Simulation summary

1. AlN (Fd-3), start: HSE06: GW (G₀W₀@HSE06) calculated band gap 5.35 eV [measured: AlN (phase not stated): band gap = 6.2 eV (298 K, second group's measurement, ±0.1 eV, optical absorption)]
2. AgHg₂InTe₄ (Pmn2₁, No. 31): r²SCAN+rVV10 (remark: without spin-orbit coupling) calculated band gap 0.13 eV
3. CrMoF7 (P-1): r²SCAN+U+rVV10 calculated band gap 1.87 eV
4. Li₂O (Pnma, No. 62): HSE06 hybrid DFT calculated band gap 7.49 eV [measured: Li2O (Fm-3m): band gap = 8.0 eV (single crystal)]
5. Tc₂MnB (Cmcm, No. 63): r2SCAN meta-GGA calculated band gap 0.00 eV
6. Th₂ZrNbSb₂ (P-4m2, No. 115): r2SCAN meta-GGA calculated band gap 0.00 eV
7. AlVBO₄ (Imma, No. 74): HSE06 hybrid DFT calculated band gap 3.00 eV
8. Ba₇Ir₂O₁₂(O₂) (C2, No. 5): r2SCAN meta-GGA calculated band gap 0.93 eV
9. Sr₂Hf₂S₇ (C2/m, No. 12): r²SCAN+rVV10 calculated band gap 0.19 eV
10. Rb₂AgO(NO₃) (P2₁, No. 4): HSE06 hybrid DFT calculated band gap 2.20 eV
11. AlBO3 (C2/c): DD-r²SCANH calculated band gap 10.69 eV
12. BC₂N (R3m, No. 160): HSE06 hybrid DFT calculated band gap 5.01 eV [measured: BC2N (phase not stated): band gap = 2.0 eV]
13. NaGaH4 (Cmcm): r²SCANh calculated band gap 6.01 eV
14. MnFeSi (Pnma, No. 62), without spin polarization: r2SCAN meta-GGA calculated band gap 0.00 eV
15. Al₅Sb₄P (Cmc2₁, No. 36): r²SCAN+rVV10 calculated band gap 1.42 eV
16. Au₃SbSe₄ (C2/m, No. 12), without spin polarization: r²SCAN+rVV10 calculated band gap 0.46 eV
17. La₂Re₂O₇ (Cmc2₁, No. 36): HSE06 hybrid DFT calculated band gap 2.44 eV
18. ThCo₃ (R-3m, No. 166): r2SCAN meta-GGA calculated band gap 0.00 eV
19. Rb₇TlGe₇SiTe₁₂ (P1, No. 1): HSE06 hybrid DFT calculated band gap 2.03 eV
20. MoS₂ (P6₃/mmc, No. 194): evGW0 calculated band gap 1.81 eV
21. ZrAuIn (F-43m, No. 216): HSE06 hybrid DFT calculated band gap 0.68 eV
22. Ca₂Cu₃Mn₃Tc₈O₂₄ (Pm-3, No. 200): HSE06 hybrid DFT calculated band gap 1.62 eV
23. NiAl₂O₅ (P-1, No. 2): r²SCAN+U calculated band gap 1.61 eV
24. La₄Mn₃AlSi₄B₁₂ (C222, No. 21): r2SCAN meta-GGA calculated band gap 0.00 eV
25. orthorhombic InVO₄: HSE06 hybrid DFT calculated band gap 4.70 eV
26. GeTeSe (F-43m): r²SCAN+rVV10 calculated band gap 0.00 eV
27. CsPbBi (Pnma): HSE06 hybrid DFT calculated band gap 1.31 eV
28. TaRh₆Sb (Fm-3m, No. 225): r2SCAN meta-GGA calculated band gap 0.00 eV
29. Rb₅K₄Pt₂C₄I₅ (C2/m, No. 12): HSE06 hybrid DFT calculated band gap 1.72 eV
30. AlTiTaO₆ (P321, No. 150): HSE06 hybrid DFT calculated band gap 4.65 eV
31. Mg₂NbN₃ (Imm2, No. 44): DD-r²SCANH with spin-orbit coupling calculated band gap 2.30 eV
32. SrFe2O5 (Pbam): r²SCAN+U calculated band gap 0.45 eV